Computed values

With PBE+D3(BJ), we obtain for NbW2MoSe8 [Pmm2] (-1.2% uniaxial strain along [001]) a mean atomic volume of 19.9 Å³ per atom.